DFT results

With PBE+D3, we obtain for KTP-type TlTiO(PO$_{4}$) (remark: D3 may have made this false; of the electrons alone, at long wavelengths) a refractive index (RI) of 2.12 and a linear birefringence of 0.0770. With BLYP, we obtain for orthorhombic BaNiF$_{4}$ (space group Cmc2$_{1}$, orthorhombic) (remark: of the electrons alone, at long wavelengths) a refractive index (RI) of 1.71 and a linear birefringence of 0.203. Calculations on stibnite Sb$_{2}$S$_{3}$ (at the r2SCAN+D4 geometry) with DFT (r2SCAN) (remark: of the electrons alone, at long wavelengths) yield a refractive index (RI) of 3.30 and a linear birefringence of 0.918. Measurements on it find a refractive index of 4.46 (stibnite, at 589.3 nm, 293 K) and a size of the birefringence of 0.75 (stibnite, single crystal, at 589 nm, difference of two measured principal indices). With HSEsol, we obtain for LiIO3 (space group P63) (remark: of the electrons alone, at long wavelengths) a refractive index (RI) of 1.85 and a linear birefringence of 0.127. Measurements on it find a refractive index of 1.86 (single crystal) and a size of the birefringence of 0.15 (α, single crystal, approximate, no - ne). Calculations on calcite CaCO$_{3}$ with DFT (r2SCAN) (remark: of the electrons alone, at long wavelengths) yield a refractive index (RI) of 1.62 and a linear birefringence of 0.171. As measured, CaCO3 (R-3c) has a refractive index of 1.6 (calcite, at 589 nm, single value) and a size of the birefringence of 0.17 (calcite, single crystal, visible light). Calculations on hexagonal perovskite Ba$_{5}$Ta$_{4}$O$_{15}$ with hybrid DFT (HSE06) (remark: of the electrons alone, at long wavelengths) yield a refractive index (RI) of 2.04 and a linear birefringence of 0.103. With revPBE, we obtain for orthorhombic CuGeO$_{3}$ (remark: it relaxed far from the starting structure; of the electrons alone, at long wavelengths) a refractive index (RI) of 2.01 and a linear birefringence of 0.962. With DFT (LDA), we obtain for CdCl2-type NiCl$_{2}$ (space group R-3m, rhombohedral) (remark: of the electrons alone, at long wavelengths) a refractive index (RI) of 2.77 and a linear birefringence of 0.320. With HSE06+D3, we obtain for C (space group Fd-3m) (remark: of the electrons alone, at long wavelengths) a refractive index (RI) of 2.36 and a linear birefringence of 0.000. Experimentally, it has a refractive index of 2.419 (diamond, visible). Experimentally, C (graphite, P63/mmc) has a size of the birefringence of 0.5 (single crystal). Calculations on Li2TiGeO5 (space group P4/nmm) with hybrid DFT (HSE06) (remark: of the electrons alone, at long wavelengths) yield a refractive index (RI) of 1.81 and a linear birefringence of 0.0611. With HSE06+D3, we obtain for rock-salt CaSe (remark: of the electrons alone, at long wavelengths) a refractive index (RI) of 2.25 and a linear birefringence of 0.000. In experiments on CaSe (Fm-3m), the refractive index is 2.274 (B1, at 589 nm). With r2SCAN with independent particles and r2SCAN's gap, at 589 nm, we obtain for frankdicksonite (BaF$_{2}$) (structure relaxed at the r²SCAN level) a refractive index (RI) of 1.55 and a linear birefringence of 0.000. In experiments on it, the refractive index is 1.458 (at 4000 nm). With PBE+D3, we obtain for fluorite-type SrCl2 (space group Fm-3m) (remark: of the electrons alone, at long wavelengths) a refractive index (RI) of 1.71 and a linear birefringence of 0.000. Experimentally, SrCl2 (Fm-3m) has a refractive index of 1.65 (at 589 nm). With DFT (r2SCAN), we obtain for tetragonal Ca$_{2}$ZnSi$_{2}$O$_{7}$ (space group P-42$_{1}$m, tetragonal) (at the r2SCAN+rVV10 geometry) (remark: of the electrons alone, at long wavelengths) a refractive index (RI) of 1.70 and a linear birefringence of 0.00912. Measurements on it find a refractive index of 1.6718 (hardystonite, at 589 nm, in the basal plane). Calculations on antiferroelectric orthorhombic PbHfO$_{3}$ with B3LYP (remark: of the electrons alone, at long wavelengths) yield a refractive index (RI) of 2.26 and a linear birefringence of 0.0416. With BLYP, we obtain for α′-NaV$_{2}$O$_{5}$ (remark: of the electrons alone, at long wavelengths) a refractive index (RI) of 2.60 and a linear birefringence of 1.40.